First-principles data

At the HSE06+D3 level, W2SSe2Te (space group P3m1) shows a theoretical band gap of 1.12 eV.

At the PBEsol level, MoTiZr2N4 (space group P2/m) (biaxially strained by -1.5% in the (100) plane) shows a theoretical band gap of 0.00 eV.

At the LDA+SOC level, RuYPO (space group P4/nmm) (biaxially strained by +1% in the (001) plane) shows a theoretical band gap of 0.00 eV.

According to PBEsol, AgY4Mg3 (space group P4/mmm) (biaxially strained by -1.5% in the (110) plane, cell otherwise fixed) has a theoretical band gap of 0.00 eV.

At the DD-r2SCANH level, C18H22Al2O4Se2 (space group P-1) (at 4 GPa) shows a theoretical band gap of 5.82 eV.

At the HISS+SOC level, Pb6SSeTe4 (space group Cm) shows a theoretical band gap of 0.42 eV.

At the r2SCAN level, Pt4AgPdGe2 (space group Cm) shows a theoretical band gap of 0.00 eV.

According to LDA (VWN), TaNb5 (space group P-62m) has a theoretical band gap of 0.00 eV.

According to HSE03, Ba2MnO3 (space group P-3m1) (at 16 GPa) has a theoretical band gap of 1.61 eV.

According to r2SCAN-L, Sb4Se2S3 (space group C2/c) has a theoretical band gap of 0.68 eV.

According to v2-sregTM, Zr3HfSe2Te6 (space group P2/m) (+2.4% biaxial strain in the (010) plane, other dimensions held) has a theoretical band gap of 0.00 eV.

At the BLYP level, Al3InN2P2 (space group Cmm2) (with the lattice vectors of InAl3N2As2) shows a theoretical band gap of 0.00 eV.

According to HSE06, Pt4WS7Se3 (space group P3m1) has a theoretical band gap of 0.00 eV.

According to vdW-DF-C09, Ta5W3 (space group R32) (+2% uniaxial strain along [0001], other dimensions held) has a theoretical band gap of 0.00 eV.

At the HSE06 level, Mn2PbSeTe2 (space group P3m1) (remark: not the ground state) shows a theoretical band gap of 1.07 eV.

At the BEEF-vdW level, AlZn2AgLa4 (space group C2/m) (C2/m-type ordering) shows a theoretical band gap of 0.00 eV.

According to HISS, PbZnAg2Ba (space group Imm2) has a theoretical band gap of 0.00 eV.

According to SCAN, Ni2VSi2 (space group I4/mmm) has a theoretical band gap of 0.00 eV.

According to HSE06, NiCrSb2 (space group P63/mmc) (remark: not the ground state) has a theoretical band gap of 0.00 eV.

At the PBEsol level, OsRbCsO4 (space group C2) shows a theoretical band gap of 1.36 eV.

According to PBEsol, CuBaAs (space group I41md) (remark: doubtful: the gap is so narrow that the bands may be crossed or inverted) has a theoretical band gap of 0.07 eV.

According to HSE06, Li3RbS2 (space group C2/m) (biaxially strained by +0.75% in the (100) plane) has a theoretical band gap of 4.15 eV.

At the r2SCAN level, NiOF3 (space group C2/m) (uniaxial strain ∥ [010]: -2.4%) shows a theoretical band gap of 0.00 eV.

According to PBEsol, Pt5CoFe (space group R3m) (uniaxial strain ∥ [0001]: +1%) has a theoretical band gap of 0.00 eV.